O vacancy in the vicinity of the a-InGaZn4O7/a-HfO2 interface, interface 2, depth 3.1 Å into a-HfO2, CN(Hf) = 3, CN(Zn) = 1 / HSE06 (remark: one site in one model; one charge is only metastable; a nearby site is lower; a lower state of another sort isn't counted; not converged with the cell's size; a lower structure may be missing; this method missed its lab check) / thermodynamic charge-state transition energy (+2/+1) measured from the valence band top of amorphous InGaZn4O7: 4.04 eV / conduction band minimum of amorphous InGaZn4O7 minus the (+2/+1) charge transition level: -1.57 eV / thermodynamic charge-state transition energy (+2/+1) measured from the valence band top of amorphous HfO2: 3.97 eV / conduction band minimum of amorphous HfO2 minus the (+2/+1) charge transition level: 1.59 eV / thermodynamic charge-state transition energy (+2/0) measured from the valence band top of amorphous InGaZn4O7: 3.82 eV / conduction band minimum of amorphous InGaZn4O7 minus the (+2/0) charge transition level: -1.35 eV
an O vacancy with 2 N in place of 2 O beside it near the interface of amorphous Al2O3 on amorphous InGaZn4O7, 0.1 Å into the amorphous Al2O3 from interface 1 / r2SCAN (remark: one site in one model; a metastable level in HSE06; the defect moves or rebonds away from this site; includes a wider rearrangement of the stack; the same calculation in HSE06 missed its lab check) / thermodynamic charge-state transition energy (+3/+2) measured from the valence band top of amorphous InGaZn4O7: 1.14 eV / thermodynamic charge-state transition energy (+1/0) measured from the valence band top of amorphous InGaZn4O7: 0.64 eV